With HSE06, we obtain for a neutral Pt-site vacancy (site 1 of 2) in trigonal Pt2Ni2Cu2Al9 in P3m1, #156 (45-atom cell, from the pure elements) (remark: doubtful: it includes the strain energy of another functional's geometry) a ΔEf of 3.5 eV.

Calculations on a neutral Ge-site vacancy (site 1 of 3) in monoclinic SnGe in P21, #4 (24-atom cell, Sn-rich) with PBEsol yield a ΔEf of 1.4 eV.

With r2SCAN, we obtain for a neutral C interstitial defect in tetragonal Zr2AuAg in P4mm, #99 (32-atom cell, from the pure elements) a ΔEf of 0.5 eV.

Calculations on a neutral Sr vacancy in Sr2AuSb in Fm-3m (32-atom cell, from the pure elements) with PBEsol (remark: doubtful) yield a ΔEf of 3.0 eV.

With revTPSS, we obtain for a neutral O vacancy (site 3 of 6) in Hf3ZrO8 in Pmm2 (24-atom cell, from the pure elements) (remark: doubtful: it includes the strain energy of another functional's geometry) a ΔEf of 6.2 eV.

With r2SCAN, we obtain for a neutral Ru-on-Al antisite in Hf6RuAl2 in P-62m (27-atom cell, from the pure elements) a ΔEf of 0.7 eV.

With mBEEF, we obtain for a neutral P-site vacancy (site 2 of 3) in rhombohedral In8P3Sb5 in R3m, #160 (48-atom cell, from the pure elements) (remark: doubtful: it includes the strain energy of another functional's geometry) a ΔEf of 2.2 eV.

Calculations on a neutral Al-site vacancy (site 4 of 4) in tetragonal ScHf2Al9 in P4/mmm, #123 (24-atom cell, from the pure elements) with r2SCAN yield a ΔEf of 1.4 eV.

With MACE-MPA-0 (machine-learned potential), we obtain for a neutral H interstitial defect in monoclinic Cs2BaSn2Te4 in C2/m, #12 (27-atom cell, from the pure elements) a ΔEf of 0.5 eV.

Calculations on a neutral S vacancy (site 1 of 2) in KAuHgS2 in P-1 (30-atom cell, from the pure elements) with r2SCAN (remark: doubtful: it includes the strain energy of another functional's geometry) yield a ΔEf of 1.4 eV.

With PET-OMat-S+D3(BJ) (machine-learned potential), we obtain for a neutral Se-on-Ga antisite (site 3 of 3) in monoclinic In5Ga3TeSe7 in Pm, #6 (32-atom cell, from the pure elements) a ΔEf of 1.8 eV.

Calculations on a neutral Y vacancy in YScN2 in R-3m (28-atom cell, from the pure elements) with PBEsol (remark: doubtful) yield a ΔEf of 8.6 eV.

Calculations on a neutral Nb-on-Ta antisite (site 1 of 2) in orthorhombic Ta3NbW4 in Pmmm, #47 (32-atom cell, from the pure elements) with HSE06 (remark: doubtful: it includes the strain energy of another functional's geometry) yield a ΔEf of 0.1 eV.

Calculations on a neutral native Y interstitial in hexagonal La3Y2Sn3 in P63/mcm, #193 (32-atom cell, from the pure elements) with r2SCAN yield a ΔEf of 1.6 eV.

With rev-vdW-DF2, we obtain for a neutral Sc-on-Nb antisite in tetragonal ScNbSi in I4/mmm, #139 (30-atom cell, from the pure elements) (remark: doubtful: it includes the strain energy of another functional's geometry) a ΔEf of 0.0 eV.

With MACE-MPA-0 (machine-learned potential), we obtain for a neutral Si-on-Mn antisite (next to 3 Mn and 5 Si) in cubic Mn11Si5 in Pm-3m, #221 (32-atom cell, Si-rich) a ΔEf of 0.4 eV.

With PBEsol, we obtain for a neutral Sc-on-Y antisite in trigonal YSc2N3 in P-3m1, #164 (24-atom cell, from the pure elements) a ΔEf of -0.4 eV.

Calculations on a neutral Mg-site vacancy (site 1 of 2) in orthorhombic Mg2Au in Pnma, #62 (24-atom cell, Mg-rich) with WC (remark: doubtful: it includes the strain energy of another functional's geometry) yield a ΔEf of 1.5 eV.

With HSE06, we obtain for a neutral O-site vacancy (next to 3 Mg and 1 Zn) in tetragonal MgZnO2 in P-421m, #113 (32-atom cell, from the pure elements) a ΔEf of 5.5 eV.

With rev-vdW-DF2, we obtain for a neutral La-site vacancy in orthorhombic La2PtPd5 in Pbam, #55 (32-atom cell, from the pure elements) (remark: doubtful: it includes the strain energy of another functional's geometry) a ΔEf of 5.3 eV.

With mBEEF, we obtain for a neutral N-site vacancy (site 1 of 4) in monoclinic Mg2SnSiN4 in P21, #4 (32-atom cell, from the pure elements) (remark: doubtful: it includes the strain energy of another functional's geometry) a ΔEf of 2.4 eV.

Calculations on a neutral Se-site vacancy (site 2 of 2) in tetragonal Pb4Se3Te in I4/mmm, #139 (32-atom cell, from the pure elements) with PBEsol yield a ΔEf of 2.3 eV.

Calculations on a neutral S-site vacancy (site 5 of 10) in monoclinic TaMo4S10 in Cm, #8 (30-atom cell, from the pure elements) with r²SCAN+D3(BJ) yield a ΔEf of 3.3 eV.

With TM, we obtain for a neutral Al-on-Mn antisite in tetragonal ScMn4Al8 in I4/mmm, #139 (26-atom cell, from the pure elements) (remark: doubtful: it includes the strain energy of another functional's geometry) a ΔEf of 0.4 eV.